Simulation summary

With r²SCAN, we obtain for the N-decorated Mo(110)–bcc Ta(110) coincidence interface (1 solute per 0.63 nm², 9:8 surface unit cell match, twist angle 19.5°, Ta strain 1.1% and 1.1%) (remark: not checked against measurements; an idealized interface, with no sites tried inside the Ta; an atom of the conductor has entered the other material) an energy to move a solute from an interstitial site in bulk Mo to the Mo fracture surface (negative if bound) of -2.48 eV.